Crystal & Space group & System & Theory & Energy relative to the unstrained cell [meV/atom] & Mean in-plane stress, positive in tension [GPa] \\
\hline
Sn$_4$Se$_3$SC$_4$N$_4$F$_4$ & No. 6 & ε$_{biax}$ = -0.75% in the (001) plane & r²SCAN+rVV10 & 0.291 & -0.244 \\
Cu4Ge2TeSSe4 & Cm & -1% biaxial strain in the (010) plane & DFT (r2SCAN) & 1.916 & -1.312 \\
calcium ruthenium oxide (CaRuO$_4$) & No. 141 & biaxially strained by -3% in the (001) plane, cell otherwise fixed & MACE-MPA-0 (machine-learned potential) & 15.43 & -5.958 \\
Zr-Mn-Zn compound ZrMn$_2$Zn$_3$ & No. 123 & ε$_{biax}$ = -1% in the (001) plane & PET-OMat-S (machine-learned potential) & 0.485 & -0.475 \\